DFT results

Calculations on an O atom (bonded to 1 In and 2 Ga; 3.32 Å from the defect) at an O vacancy (charge +2; the missing O was bonded to 2 In and 1 Zn; nearest metals In at 1.9 Å, In at 2.3 Å, Zn at 2.4 Å, Ga at 3.4 Å and Ga at 3.5 Å) in amorphous-phase InGaZnO4 with LAK on r²SCAN geometries (remark: such values missed their lab check; a learned potential made the glass; includes a lasting rearrangement of the glass) yield a ¹⁷O C_Q of 4.94 MHz.